Calculated properties

r²SCAN run on LiNbWO6 (P-421m) finished: mass density = 6.20 g cm⁻³, decomposition energy ΔEd (compound minus competing phases) = 4 meV atom⁻¹, E_coh = 6.25 eV/atom
r2SCAN+rVV10 run on Pb3Ti2O7 (Cmc21) finished: mass density = 8.44 g cm⁻³, decomposition energy ΔEd (compound minus competing phases) = 40 meV atom⁻¹, E_coh = 5.60 eV/atom
r2SCAN+rVV10 run on Zn4BeS5 (I-4m2) finished: mass density = 3.91 g cm⁻³, decomposition energy ΔEd (compound minus competing phases) = 21 meV atom⁻¹, E_coh = 3.61 eV/atom
r2SCAN+rVV10 run on Ag2Hg2NiF18 (P-3) finished: mass density = 5.65 g cm⁻³, decomposition energy ΔEd (compound minus competing phases) = 16 meV atom⁻¹, E_coh = 2.49 eV/atom
r²SCAN run on monoclinic dysprosium oxide finished: mass density = 9.06 g cm⁻³, decomposition energy ΔEd (compound minus competing phases) = 26 meV atom⁻¹ [measured: Dy2O3 (Ia-3): density 8.1 g/cm³ (X-ray density)]
r²SCAN run on Co4Zr6NaAs7 (P3m1, #156) finished: mass density = 6.57 g cm⁻³, decomposition energy ΔEd (compound minus competing phases) = 23 meV atom⁻¹, E_coh = 5.05 eV/atom, Fermi-level density of states = 0.17 per eV per atom
r²SCAN run on TiW2Sn (P4/nmm) finished: mass density = 11.82 g cm⁻³, decomposition energy ΔEd (compound minus competing phases) = 171 meV atom⁻¹, E_coh = 5.98 eV/atom, Fermi-level density of states = 0.62 per eV per atom
r²SCAN run on GdNi7O12 (Im-3) finished: mass density = 6.87 g cm⁻³, E_coh = 4.92 eV/atom, Fermi-level density of states = 0.15 per eV per atom
r²SCAN run on NiZrGe (P-62m, #189) finished: mass density = 7.91 g cm⁻³, decomposition energy ΔEd (compound minus competing phases) = 98 meV atom⁻¹, E_coh = 5.50 eV/atom, Fermi-level density of states = 0.51 per eV per atom
r²SCAN run on NiAs-type molybdenum mononitride finished: mass density = 9.17 g cm⁻³, E_coh = 5.69 eV/atom, Fermi-level density of states = 0.45 per eV per atom [measured: MoN (hexagonal): density 9.2 g/cm³ (298 K)]
PBEsol run on ThSiS4 (I41/a) finished: mass density = 5.08 g cm⁻³, decomposition energy ΔEd (compound minus competing phases) = 114 meV atom⁻¹
PBEsol run on TiSeS (Pnma, #62) finished: mass density = 4.30 g cm⁻³, decomposition energy ΔEd (compound minus competing phases) = 11 meV atom⁻¹, Fermi-level density of states = 0.24 per eV per atom
r²SCAN run on MoTh2O5 (I4/m, #87) finished: mass density = 9.25 g cm⁻³, decomposition energy ΔEd (compound minus competing phases) = 118 meV atom⁻¹, E_coh = 7.39 eV/atom
r2SCAN+rVV10 run on Hg3Ge23 (Pm-3n, #223) finished: mass density = 6.37 g cm⁻³, decomposition energy ΔEd (compound minus competing phases) = 37 meV atom⁻¹, E_coh = 3.64 eV/atom
r²SCAN run on PbO2 (lead dioxide) (Pm, #6) finished: mass density = 8.27 g cm⁻³, decomposition energy ΔEd (compound minus competing phases) = 78 meV atom⁻¹, E_coh = 3.72 eV/atom, Fermi-level density of states = 0.08 per eV per atom [measured: PbO2 (P42/mnm): cohesive energy 970.7 kJ/mol (298 K); PbO2 (plattnerite, P42/mnm): density 9.63 g/cm³ (calculated from unit cell)]
r2SCAN+rVV10 run on Sc5B8Bi2 (P-6m2, #187) finished: mass density = 5.92 g cm⁻³, decomposition energy ΔEd (compound minus competing phases) = 84 meV atom⁻¹, E_coh = 5.87 eV/atom, Fermi-level density of states = 0.36 per eV per atom
r²SCAN run on Li2HfN2 (P63/mmc) finished: mass density = 7.40 g cm⁻³, E_coh = 4.99 eV/atom
r²SCAN run on TiGeO4 (Cmmm, #65) finished: mass density = 5.17 g cm⁻³, decomposition energy ΔEd (compound minus competing phases) = 15 meV atom⁻¹, E_coh = 5.88 eV/atom
r²SCAN run on La14Na2Ge7Te8 (R-3m, #166) finished: mass density = 5.75 g cm⁻³, decomposition energy ΔEd (compound minus competing phases) = 17 meV atom⁻¹, E_coh = 4.75 eV/atom, Fermi-level density of states = 0.05 per eV per atom
r²SCAN run on Sn2TiO6 (Pbcn, #60) finished: mass density = 6.23 g cm⁻³, decomposition energy ΔEd (compound minus competing phases) = 20 meV atom⁻¹, E_coh = 5.47 eV/atom
r²SCAN run on Pd3Mg2Y (Cmmm, #65) finished: mass density = 7.09 g cm⁻³, decomposition energy ΔEd (compound minus competing phases) = 46 meV atom⁻¹, E_coh = 4.05 eV/atom, Fermi-level density of states = 0.34 per eV per atom
r²SCAN run on KBa4CaB3O9Te (I4/mcm, #140) finished: mass density = 4.59 g cm⁻³, decomposition energy ΔEd (compound minus competing phases) = 60 meV atom⁻¹, E_coh = 5.85 eV/atom
r2SCAN+rVV10 run on Sn4Lu4BaSe (Pmmn, #59) finished: mass density = 8.49 g cm⁻³, decomposition energy ΔEd (compound minus competing phases) = 56 meV atom⁻¹, E_coh = 4.72 eV/atom, Fermi-level density of states = 0.38 per eV per atom
r²SCAN run on CuTiMg (P4/nmm, #129) finished: mass density = 4.60 g cm⁻³, decomposition energy ΔEd (compound minus competing phases) = 0 meV atom⁻¹, E_coh = 3.53 eV/atom, Fermi-level density of states = 0.35 per eV per atom
r²SCAN run on scheelite calcium tungstate finished: mass density = 6.13 g cm⁻³, decomposition energy ΔEd (compound minus competing phases) = -135 meV atom⁻¹, E_coh = 6.44 eV/atom [measured: density 6.1 g/cm³ (scheelite, single crystal)]
r²SCAN run on Zr3Ba3O8 (P4/mmm, #123) finished: mass density = 6.10 g cm⁻³, decomposition energy ΔEd (compound minus competing phases) = 64 meV atom⁻¹, E_coh = 6.64 eV/atom, Fermi-level density of states = 0.08 per eV per atom
r²SCAN run on Ir4Si9 (I4/m, #87) finished: mass density = 8.51 g cm⁻³, decomposition energy ΔEd (compound minus competing phases) = 63 meV atom⁻¹, E_coh = 5.91 eV/atom, Fermi-level density of states = 0.25 per eV per atom
r²SCAN run on ScZnCsSe2S (Cmcm, #63) finished: mass density = 4.45 g cm⁻³, decomposition energy ΔEd (compound minus competing phases) = 1 meV atom⁻¹, E_coh = 3.96 eV/atom
r2SCAN+rVV10 run on KRh2Sb2 (P4/nmm) finished: mass density = 7.36 g cm⁻³, decomposition energy ΔEd (compound minus competing phases) = 106 meV atom⁻¹, E_coh = 4.05 eV/atom, Fermi-level density of states = 0.60 per eV per atom
r²SCAN run on Nb2HfO6 (P4_2/mnm, #136) finished: mass density = 7.01 g cm⁻³, decomposition energy ΔEd (compound minus competing phases) = 78 meV atom⁻¹, E_coh = 7.08 eV/atom
r²SCAN run on Ti4C3As (P63/mmc) finished: mass density = 5.38 g cm⁻³, E_coh = 6.55 eV/atom, Fermi-level density of states = 0.458 per eV per atom
r2SCAN+U run on Mo2WCuCsO10 (P2_1/m, #11) finished: mass density = 5.48 g cm⁻³, decomposition energy ΔEd (compound minus competing phases) = 29 meV atom⁻¹